| Compound | Space group | Theory | Modulus of rigidity [GPa] | Young's modulus [GPa] |
|---|---|---|---|---|
| NaHoGe2Te4 | R-3m | r2SCAN+rVV10 | 23 | 58 |